First-principles data

Within DFT (r2SCAN), monoclinic BaAl₂ZrO₆ (space group P2₁/c, #14) (at 5 GPa) is found to have a harmonic average of the effective mass of holes over crystal directions of 1.497 m_0.

Within DFT (r2SCAN), orthorhombic Zn₃STe₂ (space group C222, #21) is found to have a harmonic average of the effective mass of holes over crystal directions of 0.348 m_0.

Within PBEsol+SOC, rhombohedral GdOH (space group R-3m, #166) ((0001) in-plane biaxial strain of +1.5%) is found to have a harmonic average of the effective mass of holes over crystal directions of 0.778 m_0, a maximum site-projected spin moment of 6.735 Bohr magnetons and a largest orbital moment magnitude on any atom of 0.019 Bohr magnetons.

Within hybrid DFT (HSE06), monoclinic La₂NiZnO₆ (space group C2/m, #12) (remark: doubtful) is found to have a harmonic average of the effective mass of holes over crystal directions of 0.973 m_0.

monoclinic C₁₈H₈N₄O₂ (space group C2/m, #12) (at 1 GPa) was studied in SG4, where its harmonic average of the effective mass of holes over crystal directions equals 1.787 m_0.

Within DFT (r2SCAN), rhombohedral Al₆N₅As (space group R3, #146) ((0001) in-plane biaxial strain of +0.5%) is found to have a harmonic average of the effective mass of holes over crystal directions of 0.841 m_0, an energy relative to the unstrained structure of 0.650 meV/atom and an avg. in-plane stress (+ = tension) of 1.904 GPa.

tetragonal ordered SrZr₀.₅Ti₀.₅O₃ (space group P4mm, #99) was studied in DFT-PBEsol (remark: doubtful), where its harmonic average of the effective mass of holes over crystal directions equals 1.428 m_0.

MoW3Te8 (space group Imm2) (-1% biaxial strain in the (010) plane) was studied in rev-vdW-DF2 (remark: doubtful), where its harmonic average of the effective mass of holes over crystal directions equals 0.534 m_0.

Within r²SCAN+D3(BJ), 1T-platinum disulphide (remark: doubtful) is found to have a harmonic average of the effective mass of holes over crystal directions of 1.194 m_0.

triclinic NaC₉H₇O₇ (space group P-1, #2) (-0.5% strain applied along the [001] axis) was studied in DFT (r2SCAN) (remark: doubtful), where its harmonic average of the effective mass of holes over crystal directions equals 2.631 m_0.

Cd3Hg2Zn3S8 (space group P3m1) (-1% uniaxial strain along [0001]) was studied in DFT (r2SCAN), where its harmonic average of the effective mass of holes over crystal directions equals 0.384 m_0, its energy relative to the unstrained structure equals 0.704 meV/atom and its uniaxial stress (tension positive) equals -0.868 GPa.

Within mBEEF, TlInCl6 (space group C2) (-2.4% biaxial strain in the (001) plane) (remark: doubtful) is found to have a harmonic average of the effective mass of holes over crystal directions of 2.385 m_0.

Within HSE06+D3, C7H4Cl2O (space group P21) (+1.5% biaxial strain in the (001) plane) (remark: doubtful) is found to have a harmonic average of the effective mass of holes over crystal directions of 3.091 m_0.

Within r²SCAN+rVV10, trigonal LuAgMo₂O₈ (space group P-3m1, #164) (remark: doubtful) is found to have a harmonic average of the effective mass of holes over crystal directions of 8.230 m_0.

Within DFT-PBEsol, tetragonal Li₂CN₂ (dilithium cyanamide) (space group I4/mmm, #139) is found to have a harmonic average of the effective mass of holes over crystal directions of 1.107 m_0.

tetragonal Na₂BaNb₂O₇ (space group I4/mmm, #139) was studied in DFT (LDA), where its harmonic average of the effective mass of holes over crystal directions equals 1.753 m_0.